Relaxed structures from a DFT study of interstitial H in amorphous In-Mg oxide (In:Mg = 5:1)

They can include metastable forms and reference structures, such as a clean host or a free molecule. Learned potentials proposed many of the starting structures, and made any amorphous part.

A periodic cell (HIn50Mg10O85, charge -1), relaxed in HSE06:
146
Lattice="12.3218 0 0 0 12.3218 0 0 0 12.3218" pbc="T T T"
O 1.23 2.778 0.032
In 3.276 2.944 0.027
Mg 6.919 3.617 0.087
In 3.629 7.352 0.057
In 12.077 9.926 0.072
O 3.907 9.982 0.076
O 3.558 5.109 0.207
O 1.645 7.822 0.285
O 9.046 7.478 0.948
O 5.556 7.916 0.864
O 5.392 0.336 1.029
O 7.284 10.296 1.039
O 10.053 4.143 1.086
O 0.332 11.608 1.201
In 7.56 0.007 1.336
In 12.262 3.99 1.329
O 7.437 2.231 1.375
In 7.167 6.607 1.391
In 9.153 9.599 1.556
O 12.132 6.148 1.661
O 11.155 9.052 1.761
In 3.935 11.309 1.828
In 11.155 0.615 1.945
O 5.913 4.952 2.048
O 9.44 11.747 2.047
O 3.895 2.781 2.107
Mg 10.167 6.195 2.187
O 3.45 7.042 2.251
In 1.364 7.465 2.334
In 3.82 4.961 2.359
H 2.825 9.967 2.364
O 2.454 0.313 2.5
O 0.014 2.231 2.596
In 8.768 3.224 2.614
In 5.673 1.924 2.651
O 1.828 4.287 2.805
In 4.946 8.415 2.934
O 8.538 5.201 3.088
Mg 1.195 11.21 3.058
O 6.843 0.344 3.337
O 0.913 9.241 3.316
O 5.212 10.417 3.259
In 2.164 2.146 3.365
O 6.756 7.397 3.361
O 9.787 1.607 3.451
O 9.127 9.775 3.819
In 11.172 8.951 3.864
O 6.785 3.073 4.029
O 11.272 4.554 3.988
In 6.497 5.196 4.037
O 10.009 7.202 4.007
O 11.646 11.858 3.992
In 9.476 11.844 4.275
O 1.55 6.892 4.386
In 0.885 4.931 4.575
O 4.381 4.9 4.647
In 11.209 2.52 4.663
In 8.126 8.128 4.824
O 4.097 8.238 4.798
In 6.322 11.296 4.774
O 3.67 1.629 4.917
O 0.965 2.804 5.12
In 9.645 5.403 5.082
O 1.927 11.053 5.118
In 1.789 8.922 5.231
O 9.269 3.376 5.501
O 7.962 0.225 5.678
O 7.53 6.003 5.654
In 3.376 6.499 5.696
O 12.022 9.202 5.742
In 7.536 2.312 5.824
O 6.759 9.462 5.786
Mg 4.268 3.204 5.924
In 12.287 11.329 6.001
In 3.044 0.106 6.247
Mg 4.718 9.322 6.327
O 4.889 11.425 6.337
O 10.224 11.178 6.36
O 1.753 5.323 6.46
O 9.135 8.168 6.692
O 11.168 1.946 6.768
O 6.026 3.348 6.857
O 10.751 5.293 6.918
O 2.869 8.433 6.935
O 1.082 0.374 7.15
In 0.859 2.471 7.212
In 6.454 5.396 7.428
Mg 10.732 9.199 7.392
O 3.012 2.758 7.481
O 4.358 5.995 7.532
In 9.08 0.032 7.55
In 10.006 3.401 7.74
Mg 0.207 5.899 7.733
O 8.353 1.921 7.893
In 7.507 9.099 7.864
In 9.478 6.574 8.136
O 8.381 4.629 8.185
O 11.495 7.49 8.243
O 5.328 9.272 8.222
O 12.278 10.249 8.217
In 2.664 4.77 8.396
O 7.286 7.096 8.383
O 0.598 4.069 8.516
O 7.534 11.198 8.463
In 5.421 11.501 8.464
O 3.359 12.044 8.606
In 3.749 7.81 8.801
O 1.835 6.625 9.024
In 6.98 2.991 9.106
O 9.377 9.27 9.113
In 0.073 12.05 9.119
O 5.551 1.378 9.267
In 3.259 1.7 9.343
In 0.672 8.504 9.296
O 10.185 12.31 9.432
O 5.996 4.772 9.481
O 0.927 1.493 9.788
O 10.599 3.111 9.82
O 2.559 9.148 9.857
O 3.131 3.667 10.132
Mg 0.25 3.375 10.343
O 9.332 6.315 10.266
In 8.694 10.876 10.313
In 6.876 6.634 10.356
O 4.666 6.923 10.561
O 5.356 11.175 10.559
In 3.112 10.94 10.667
Mg 4.615 4.805 10.842
In 9.615 1.502 10.851
O 8.174 3.046 10.943
O 7.427 8.662 10.86
O 0.901 11.186 10.933
In 9.632 8.182 11.067
O 11.798 8.242 11.099
In 5.633 0.827 11.322
In 9.801 4.548 11.28
O 7.893 0.209 11.417
O 3.194 0.798 11.383
O 11.935 4.861 11.535
O 5.276 2.904 11.713
O 9.93 10.138 11.861
In 0.923 0.739 11.988
O 7.274 5.467 11.999
Mg 0.194 6.64 12.035
In 5.947 9.622 11.959
O 11.113 1.241 12.233

A periodic cell (HIn50Mg10O85, charge -1), relaxed in r2SCAN:
146
Lattice="12.3218 0 0 0 12.3218 0 0 0 12.3218" pbc="T T T"
O 1.199 2.801 0.033
O 3.457 5.183 0.121
Mg 6.893 3.638 0.162
O 1.528 7.945 0.233
In 12.153 9.841 0.174
O 3.834 9.999 0.323
O 5.501 7.874 0.805
O 9.13 7.479 1.023
O 5.39 0.312 1.091
O 10.025 4.127 1.094
O 7.308 10.207 1.219
In 12.232 3.985 1.296
O 0.245 11.63 1.301
O 7.358 2.185 1.408
In 7.19 6.622 1.393
In 7.571 12.286 1.391
O 12.1 6.128 1.611
In 9.279 9.538 1.707
In 11.068 0.659 1.921
In 3.877 11.367 1.901
O 5.865 4.96 1.983
O 3.845 2.823 2.057
O 11.454 9.004 2.057
O 9.453 11.663 2.148
Mg 10.162 6.038 2.195
O 3.316 7.066 2.215
In 3.767 5.014 2.261
In 1.242 7.683 2.258
O 2.42 0.329 2.466
O 0.042 2.22 2.568
In 8.713 3.187 2.613
In 5.568 1.882 2.749
O 1.792 4.38 2.794
In 4.869 8.353 2.851
O 8.441 5.17 3.047
O 1.884 9.561 3.01
Mg 1.075 11.362 3.131
In 2.149 2.239 3.317
O 6.707 7.394 3.34
O 5.008 10.357 3.276
O 6.813 0.303 3.375
O 9.747 1.591 3.403
O 11.173 4.489 3.876
O 9.242 9.666 3.917
In 6.439 5.18 4.001
O 9.902 7.051 4.015
O 6.744 3.053 4.058
In 11.233 8.587 4.12
O 11.678 12.115 4.126
O 0.8 7.235 4.259
In 9.559 11.757 4.355
In 0.747 5.089 4.459
In 11.249 2.425 4.603
O 4.362 4.939 4.639
O 3.836 1.717 4.711
In 6.376 11.176 4.716
In 8.109 8.037 4.846
O 4.093 8.181 4.773
O 0.983 2.876 5.074
In 9.571 5.274 5.088
In 1.986 9.079 5.088
O 1.931 11.235 5.089
O 9.263 3.268 5.504
O 7.505 5.973 5.639
O 8.027 0.14 5.702
O 12.223 9.356 5.706
In 7.517 2.218 5.836
In 3.431 6.514 5.768
O 6.779 9.369 5.779
Mg 4.312 3.249 5.879
In 3.228 0.189 6.064
In 0.021 11.451 6.079
O 4.952 11.289 6.194
O 1.693 5.503 6.283
Mg 4.776 9.299 6.335
O 10.293 11.091 6.457
O 11.194 1.865 6.72
O 9.213 8.172 6.688
O 10.778 5.261 6.85
O 6.04 3.317 6.876
O 2.924 8.504 6.93
In 0.884 2.461 7.149
O 1.157 0.386 7.271
O 3.006 2.913 7.379
In 6.495 5.359 7.444
Mg 10.791 9.234 7.463
In 9.147 0.004 7.606
Mg 0.212 5.919 7.644
O 4.393 5.995 7.561
In 10.045 3.353 7.708
O 8.384 1.888 7.908
In 7.563 9.107 7.885
O 3.775 0.273 8.032
In 9.525 6.562 8.125
O 8.434 4.618 8.166
O 11.517 7.479 8.222
O 5.355 9.303 8.251
O 0.049 10.164 8.318
O 0.586 4.077 8.444
In 2.659 4.774 8.355
O 7.305 7.103 8.366
O 7.571 11.179 8.511
In 5.475 11.532 8.493
In 3.81 7.818 8.805
O 1.846 6.612 8.92
In 7.03 2.965 9.155
O 9.424 9.255 9.161
In 0.242 11.979 9.199
In 3.22 1.718 9.33
H 2.548 11.415 9.265
O 5.709 1.348 9.407
In 0.709 8.426 9.373
O 6.057 4.766 9.495
O 10.25 12.249 9.488
O 10.588 3.077 9.786
O 0.971 1.492 9.868
O 3.129 3.68 10.097
O 9.311 6.312 10.247
O 2.643 8.807 10.233
Mg 0.225 3.364 10.3
In 6.923 6.629 10.363
In 8.763 10.834 10.398
O 4.734 6.886 10.536
O 5.292 11.121 10.637
In 9.615 1.472 10.843
Mg 4.625 4.809 10.816
In 3.06 10.785 10.828
O 7.459 8.677 10.926
O 8.175 3.017 11.007
In 9.632 8.144 11.139
O 11.755 8.18 11.111
O 0.835 11.122 11.117
In 9.751 4.532 11.278
In 5.568 0.849 11.406
O 3.24 0.889 11.422
O 7.942 0.131 11.508
O 11.892 4.841 11.478
O 5.266 2.991 11.725
O 7.414 5.462 12.023
Mg 0.162 6.593 12.028
O 9.992 10.07 12.027
In 0.917 0.738 12.07
In 5.982 9.652 12.061
O 11.106 1.299 12.246
In 3.52 7.416 12.242
In 3.246 2.973 12.296

A periodic cell (HIn50Mg10O85, charge -1), relaxed in HSE06:
146
Lattice="12.3218 0 0 0 12.3218 0 0 0 12.3218" pbc="T T T"
In 3.282 2.927 0.003
O 1.232 2.784 0.075
Mg 6.945 3.597 0.083
O 3.565 5.079 0.173
O 1.655 7.756 0.169
In 12.026 9.939 0.172
O 3.84 10.081 0.329
O 5.496 7.878 0.826
O 5.433 0.354 1.033
O 9.095 7.483 1.028
O 10.05 4.148 1.075
O 7.281 10.225 1.201
In 12.258 3.991 1.294
O 0.24 11.662 1.317
O 7.422 2.208 1.392
In 7.18 6.594 1.419
In 7.586 12.29 1.369
O 12.105 6.128 1.593
In 9.223 9.537 1.718
In 3.952 11.436 1.891
In 11.069 0.67 1.957
O 11.402 9.012 2.001
O 3.867 2.784 2.091
O 5.861 4.965 2.062
Mg 10.171 6.057 2.193
In 1.283 7.663 2.198
O 9.445 11.674 2.16
In 3.787 4.966 2.335
O 3.348 7.019 2.259
O 2.448 0.305 2.509
O 0.042 2.234 2.576
In 8.757 3.221 2.596
In 5.655 1.941 2.671
O 1.811 4.36 2.798
In 4.882 8.344 2.876
O 8.454 5.183 3.041
O 1.794 9.518 3.026
Mg 1.093 11.347 3.139
O 6.751 0.292 3.334
In 2.155 2.216 3.345
O 6.723 7.407 3.349
O 4.987 10.35 3.276
O 9.76 1.619 3.405
O 11.18 4.528 3.88
O 9.248 9.668 3.907
O 6.773 3.052 4.047
In 6.461 5.172 4.043
O 9.904 7.077 4.024
In 11.265 8.592 4.053
O 11.682 12.082 4.128
O 0.782 7.229 4.196
In 0.763 5.107 4.438
In 9.577 11.74 4.362
In 11.242 2.481 4.595
O 4.381 4.924 4.68
In 6.342 11.197 4.714
O 3.734 1.717 4.803
In 8.117 8.059 4.85
O 4.083 8.161 4.773
O 0.97 2.917 5.049
In 9.587 5.312 5.094
In 1.957 9.034 5.084
O 1.93 11.186 5.13
O 9.268 3.314 5.485
O 8.023 0.148 5.659
O 7.511 5.984 5.654
O 12.189 9.33 5.688
In 7.549 2.235 5.814
In 3.451 6.501 5.794
O 6.776 9.388 5.758
Mg 4.303 3.23 5.925
In 3.201 0.165 6.108
In 0.026 11.42 6.085
O 4.939 11.289 6.21
O 1.681 5.537 6.263
Mg 4.763 9.296 6.323
O 10.292 11.115 6.454
O 11.218 1.936 6.687
O 9.179 8.174 6.717
O 6.068 3.321 6.854
O 10.762 5.295 6.868
O 2.919 8.476 6.906
In 0.893 2.5 7.095
O 1.137 0.41 7.269
O 2.978 2.948 7.414
In 6.5 5.35 7.457
Mg 10.773 9.227 7.451
Mg 0.216 5.941 7.64
O 4.392 5.989 7.587
In 9.112 12.312 7.59
In 10.063 3.373 7.695
O 8.431 1.897 7.851
In 7.534 9.08 7.884
O 3.836 0.361 8.045
O 8.446 4.613 8.173
In 9.515 6.566 8.157
O 5.348 9.288 8.233
O 11.502 7.486 8.252
O 0.018 10.182 8.299
O 0.587 4.086 8.427
In 2.652 4.787 8.398
O 7.306 7.082 8.395
O 7.576 11.142 8.483
In 5.486 11.538 8.481
In 3.774 7.828 8.805
O 1.832 6.62 8.928
In 7.082 2.954 9.124
O 9.398 9.231 9.197
In 0.224 11.978 9.194
In 3.06 1.686 9.347
H 2.467 11.588 9.35
O 5.924 1.257 9.382
In 0.671 8.448 9.388
O 6.077 4.73 9.49
O 10.23 12.252 9.47
O 10.605 3.067 9.773
O 0.918 1.494 9.896
O 3.118 3.65 10.113
O 2.584 8.937 10.082
Mg 0.226 3.379 10.268
O 9.326 6.299 10.286
In 6.884 6.623 10.376
In 8.753 10.839 10.374
O 4.69 6.846 10.523
O 5.264 11.098 10.606
In 9.633 1.461 10.838
Mg 4.659 4.728 10.809
In 3.036 10.809 10.844
O 7.417 8.644 10.948
O 8.232 3.03 10.979
O 0.776 11.15 11.129
In 9.603 8.139 11.161
O 11.755 8.226 11.168
In 5.569 0.823 11.34
In 9.812 4.515 11.256
O 3.243 0.901 11.413
O 7.981 0.123 11.506
O 11.931 4.83 11.468
O 5.295 2.936 11.71
O 7.303 5.465 12.034
Mg 0.164 6.593 12.009
O 9.92 10.075 12.03
In 0.871 0.758 12.075
In 5.95 9.649 12.06
O 11.082 1.293 12.272
In 3.609 7.224 12.315

A periodic cell (HIn50Mg10O85, charge -1), relaxed in r2SCAN:
146
Lattice="12.3218 0 0 0 12.3218 0 0 0 12.3218" pbc="T T T"
In 3.591 7.508 0.049
In 1.104 0.646 0.111
In 12.212 9.791 0.101
O 3.804 9.869 0.054
Mg 6.811 3.645 0.234
O 3.443 5.236 0.169
O 1.559 7.921 0.202
O 5.523 7.888 0.894
O 9.164 7.437 1.044
O 5.299 0.141 1.101
O 9.961 4.091 1.101
In 12.193 3.902 1.247
O 0.006 11.513 1.29
In 7.188 6.61 1.448
O 7.22 10.051 1.376
O 7.2 2.113 1.476
In 7.431 12.187 1.482
O 12.092 6.053 1.562
In 10.886 0.656 1.84
In 9.349 9.466 1.76
In 3.735 11.007 1.902
O 2.311 0.26 2.012
O 3.785 2.754 1.996
O 5.838 4.985 2.048
O 11.564 8.916 2.09
Mg 10.175 5.975 2.228
In 1.137 7.686 2.238
O 9.331 11.596 2.185
In 3.731 4.913 2.315
O 3.204 6.981 2.319
O 0.046 2.092 2.453
In 8.588 3.158 2.619
O 1.74 4.247 2.788
In 5.514 9.04 2.817
O 1.999 9.67 2.831
In 5.398 1.728 2.852
Mg 0.942 11.397 3.033
O 8.382 5.139 3.093
H 3.597 7.451 3.115
O 9.661 1.596 3.328
In 2.069 2.104 3.285
O 6.901 7.579 3.323
O 6.524 0.047 3.438
O 11.094 4.348 3.879
O 9.434 9.568 3.945
O 6.6 2.965 4.142
In 6.381 5.118 4.067
O 9.97 6.965 4.099
O 11.556 12.23 4.13
O 0.815 7.076 4.204
In 11.378 8.449 4.233
In 0.683 4.951 4.447
O 4.186 8.109 4.428
In 9.539 11.638 4.37
O 3.745 1.695 4.595
In 11.144 2.269 4.643
O 4.277 4.922 4.603
O 1.839 11.634 4.812
In 8.2 8.059 4.901
In 2.413 9.532 4.924
O 0.84 2.759 5.121
In 9.513 5.168 5.099
In 6.261 11.479 5.237
O 0.272 9.454 5.497
O 4.248 10.766 5.477
O 9.152 3.171 5.588
O 7.457 6.009 5.638
In 3.296 6.57 5.639
O 8.175 0.173 5.693
Mg 4.299 3.19 5.825
O 6.825 9.491 5.766
In 7.31 2.143 5.999
In 0.044 11.465 6.013
In 3.271 0.195 6.182
Mg 4.889 9.101 6.236
O 1.674 5.415 6.264
O 10.342 11.006 6.475
O 5.54 0.547 6.64
O 3.034 8.421 6.71
O 9.183 8.211 6.76
O 11.074 1.696 6.853
O 5.949 3.459 6.927
O 10.706 5.223 6.876
O 1.26 0.296 7.214
In 0.814 2.358 7.252
O 3.013 2.734 7.342
In 6.425 5.437 7.465
O 4.328 6.043 7.481
In 9.303 0.097 7.582
Mg 0.173 5.905 7.6
Mg 10.692 9.301 7.612
In 9.941 3.329 7.73
In 7.542 9.161 7.945
O 8.282 1.868 8.015
In 9.485 6.553 8.14
O 11.492 7.499 8.148
O 8.359 4.637 8.208
O 5.381 9.415 8.154
In 2.638 4.763 8.258
O 0.572 4.102 8.412
O 7.272 7.147 8.402
O 12.297 10.234 8.37
O 7.684 11.235 8.52
In 5.607 11.748 8.527
O 3.495 12.028 8.606
In 3.783 7.872 8.724
O 1.853 6.652 8.89
In 6.955 3.046 9.21
O 9.424 9.242 9.24
In 0.182 12.057 9.244
In 3.259 1.721 9.279
In 0.683 8.445 9.284
O 5.561 1.454 9.454
O 0.998 1.606 9.524
O 5.993 4.859 9.539
O 10.268 12.274 9.533
O 10.531 3.075 9.792
O 2.57 9.163 9.803
O 3.126 3.731 10.036
Mg 0.201 3.32 10.274
O 9.297 6.309 10.265
In 6.89 6.656 10.405
In 8.796 10.857 10.426
O 4.667 7.027 10.549
In 3.179 10.965 10.587
O 5.403 11.188 10.639
Mg 4.529 4.927 10.805
In 9.569 1.486 10.887
O 7.463 8.677 10.961
O 8.106 3.013 11.061
O 11.784 8.161 11.075
O 1.019 11.26 11.099
In 9.635 8.12 11.184
O 3.224 0.848 11.342
In 9.711 4.525 11.298
In 5.517 0.887 11.49
O 11.868 4.794 11.465
O 7.954 0.092 11.598
O 5.214 3.024 11.727
Mg 0.202 6.537 11.982
In 5.965 9.651 12.019
O 7.371 5.467 12.062
O 10.012 10.031 12.072
O 11.129 1.31 12.214
O 1.182 2.742 12.243
In 3.205 3.03 12.243

A periodic cell (HIn50Mg10O85, charge -1), relaxed in HSE06:
146
Lattice="12.3218 0 0 0 12.3218 0 0 0 12.3218" pbc="T T T"
O 3.807 9.9 0.039
In 1.101 0.654 0.147
In 3.609 7.46 0.066
In 12.151 9.825 0.098
Mg 6.829 3.639 0.197
O 3.483 5.2 0.187
O 1.6 7.866 0.174
O 5.501 7.909 0.913
O 10.043 4.177 1.022
O 9.135 7.456 1.049
O 5.329 0.189 1.099
In 12.271 3.921 1.204
O 7.222 10.101 1.333
O 0.01 11.503 1.307
O 12.103 6.052 1.522
In 7.153 6.619 1.486
In 7.44 12.216 1.488
O 7.233 2.193 1.555
In 9.3 9.478 1.769
In 10.915 0.635 1.884
In 3.761 11.014 1.883
O 2.327 0.23 1.999
O 3.779 2.748 2.012
O 5.811 5.027 2.129
O 11.54 8.899 2.057
Mg 10.197 6.047 2.193
In 1.137 7.687 2.201
O 9.322 11.614 2.224
In 3.723 4.902 2.347
O 3.187 6.957 2.329
O 0.109 2.08 2.358
In 8.806 3.216 2.428
In 5.4 1.73 2.849
O 1.729 4.247 2.783
In 5.48 9.048 2.83
O 1.989 9.628 2.829
Mg 0.977 11.361 3.024
O 8.363 5.077 3.105
H 3.582 7.428 3.114
O 9.709 1.655 3.302
In 2.05 2.107 3.29
O 6.954 7.69 3.292
O 6.518 0.059 3.436
O 11.076 4.33 3.892
O 9.447 9.56 3.947
In 6.376 5.011 4.107
O 9.941 6.959 4.093
O 0.745 7.056 4.139
O 11.541 12.243 4.149
In 11.371 8.43 4.198
O 6.215 2.912 4.406
In 0.67 4.95 4.437
O 4.182 8.099 4.419
In 9.551 11.607 4.398
O 3.641 1.629 4.614
O 4.257 4.925 4.629
In 11.098 2.284 4.708
O 1.822 11.55 4.814
In 8.195 8.066 4.914
In 2.402 9.483 4.912
O 0.8 2.765 5.1
In 9.496 5.161 5.088
In 6.255 11.489 5.23
O 0.243 9.413 5.493
O 4.254 10.768 5.477
O 9.095 3.178 5.601
O 7.424 5.993 5.628
O 8.191 0.171 5.691
In 3.335 6.548 5.658
Mg 4.429 3.099 5.774
O 6.828 9.508 5.772
In 0.044 11.419 6.002
In 7.3 2.117 6.059
In 3.237 0.158 6.163
O 1.658 5.455 6.236
Mg 4.888 9.111 6.234
O 10.347 11.014 6.497
O 5.562 0.543 6.641
O 3.047 8.406 6.692
O 9.158 8.211 6.781
O 11.077 1.746 6.856
O 10.686 5.232 6.867
O 5.988 3.438 7.072
O 1.242 0.288 7.172
In 0.842 2.358 7.221
O 3.034 2.749 7.326
In 6.436 5.438 7.496
O 4.339 6.048 7.508
In 9.29 0.083 7.597
Mg 0.174 5.913 7.584
Mg 10.677 9.298 7.634
In 9.937 3.339 7.731
O 8.309 1.861 8.045
In 7.526 9.154 7.96
O 8.386 4.65 8.239
In 2.647 4.762 8.231
In 9.483 6.555 8.152
O 11.479 7.493 8.171
O 5.378 9.405 8.151
O 0.597 4.104 8.373
O 7.28 7.142 8.429
O 12.283 10.235 8.387
O 7.677 11.227 8.527
In 5.601 11.75 8.521
O 3.499 12.043 8.594
In 3.767 7.878 8.725
O 1.854 6.662 8.872
In 6.948 3.044 9.21
In 0.19 12.06 9.238
In 3.274 1.733 9.254
In 0.676 8.445 9.288
O 9.403 9.254 9.265
O 5.575 1.445 9.455
O 1.015 1.602 9.467
O 10.271 12.279 9.535
O 6.021 4.864 9.575
O 10.572 3.062 9.782
O 2.554 9.201 9.753
O 3.141 3.735 10.018
Mg 0.259 3.322 10.23
O 9.312 6.318 10.291
In 6.875 6.658 10.429
In 8.794 10.879 10.431
O 4.646 7.029 10.549
In 3.169 10.974 10.583
O 5.404 11.182 10.627
Mg 4.532 4.927 10.8
In 9.591 1.49 10.889
O 7.442 8.66 10.978
O 8.158 3.046 11.057
O 11.779 8.196 11.091
O 1 11.293 11.111
In 9.799 4.521 11.216
In 9.612 8.132 11.198
O 3.233 0.844 11.319
O 11.937 4.802 11.414
In 5.492 0.864 11.47
O 7.979 0.117 11.602
O 5.231 2.989 11.733
Mg 0.212 6.554 11.954
In 5.954 9.653 12.021
O 7.28 5.495 12.103
O 9.98 10.038 12.082
O 1.216 2.731 12.198
In 3.233 3.021 12.245
O 11.098 1.3 12.256

A periodic cell (In50Mg10O85), relaxed in r2SCAN:
145
Lattice="12.3218 0 0 0 12.3218 0 0 0 12.3218" pbc="T T T"
O 3.38 5.219 0.046
In 1.047 0.672 0.062
O 1.537 8.018 0.186
Mg 6.769 3.713 0.262
O 5.646 7.719 0.666
O 10.076 4.163 1.038
O 5.29 0.372 1.083
O 9.295 7.487 1.102
In 12.282 3.931 1.193
O 0.04 11.422 1.24
In 7.342 6.569 1.439
In 7.365 0.012 1.558
O 7.221 2.237 1.558
O 12.192 6.101 1.552
In 3.814 11.18 1.677
In 9.816 9.416 1.827
O 2.302 0.3 1.91
In 10.896 0.522 1.854
O 3.749 2.826 1.935
O 5.728 10.184 1.918
O 5.864 4.957 1.958
O 3.384 7.082 2.102
In 3.716 4.985 2.228
O 9.174 11.451 2.161
Mg 10.305 5.962 2.257
In 1.339 7.687 2.251
O 11.855 8.958 2.297
O 0.045 2.058 2.364
In 8.824 3.207 2.442
O 1.714 4.262 2.727
In 5.032 8.335 2.699
O 2.421 9.773 2.776
In 5.361 1.891 2.874
Mg 1.047 11.316 2.944
O 8.403 5.108 3.06
O 9.645 1.539 3.237
In 2.038 2.106 3.221
O 6.847 7.423 3.309
O 6.505 0.221 3.466
O 11.072 4.338 3.817
In 6.37 5.17 4.011
O 9.531 9.491 3.958
O 11.506 12.169 4.042
O 10.024 6.928 4.108
O 1.014 7.034 4.21
O 6.229 3.061 4.409
In 0.685 4.892 4.428
In 11.503 8.311 4.359
In 9.521 11.545 4.403
O 3.697 1.728 4.516
O 4.236 5.043 4.502
In 11.084 2.237 4.617
O 4.272 8.201 4.588
O 1.834 11.712 4.741
In 8.18 8.052 4.854
In 2.518 9.64 4.929
O 0.777 2.735 5.071
In 9.483 5.133 5.089
In 6.272 11.505 5.185
O 0.403 9.479 5.434
O 9.124 3.124 5.521
O 4.267 10.844 5.472
O 7.478 6.008 5.63
In 3.218 6.63 5.569
O 8.193 0.162 5.686
Mg 4.453 3.216 5.702
O 6.869 9.536 5.74
In 0.054 11.472 5.941
In 7.277 2.136 6.038
In 3.271 0.305 6.136
O 1.668 5.38 6.238
Mg 4.921 9.157 6.247
O 10.366 10.998 6.462
O 5.581 0.59 6.601
O 9.171 8.219 6.732
O 3.013 8.468 6.724
O 11.056 1.671 6.83
O 10.721 5.189 6.828
O 5.967 3.472 7.083
O 1.247 0.277 7.18
In 0.81 2.34 7.205
O 3.035 2.648 7.225
O 4.33 6.056 7.411
In 6.436 5.484 7.484
In 9.314 0.098 7.585
Mg 0.174 5.867 7.574
Mg 10.665 9.318 7.631
In 9.951 3.323 7.718
In 7.557 9.193 7.899
O 8.305 1.88 8.017
O 11.501 7.501 8.034
In 2.664 4.738 8.147
In 9.493 6.564 8.101
O 5.405 9.465 8.143
O 8.402 4.674 8.185
O 12.289 10.228 8.345
O 0.588 4.075 8.363
O 7.268 7.205 8.449
O 7.699 11.249 8.534
In 5.627 11.759 8.49
O 3.516 12.026 8.55
In 3.791 7.863 8.664
O 1.862 6.62 8.834
In 3.266 1.716 9.213
In 6.948 3.074 9.191
In 0.722 8.422 9.154
O 9.419 9.251 9.247
In 0.166 12.063 9.189
O 5.586 1.449 9.405
O 0.993 1.602 9.481
O 6.074 4.925 9.582
O 10.239 12.252 9.552
O 10.542 3.078 9.787
O 2.581 9.133 9.787
O 3.159 3.72 9.921
Mg 0.223 3.345 10.228
O 9.322 6.371 10.232
In 6.915 6.73 10.461
O 4.68 7.041 10.467
In 8.735 10.825 10.476
In 3.194 10.974 10.49
Mg 4.519 4.92 10.715
O 5.405 11.197 10.651
In 9.577 1.482 10.878
O 11.848 8.143 10.965
O 1.063 11.298 11.03
O 8.109 2.982 11.067
O 7.541 8.867 11.136
In 9.71 4.556 11.238
In 9.725 8.151 11.159
O 3.251 0.87 11.286
In 5.542 0.922 11.423
O 11.886 4.833 11.415
O 7.911 0.037 11.713
O 5.232 3.066 11.664
O 7.566 5.465 12.042
Mg 0.236 6.557 11.956
In 5.862 9.66 12.094
O 10.161 10.003 12.107
O 11.097 1.217 12.233
O 1.179 2.755 12.15
In 3.218 3.008 12.176
In 3.557 7.461 12.233
In 0.109 9.759 12.264
O 3.721 9.864 12.309
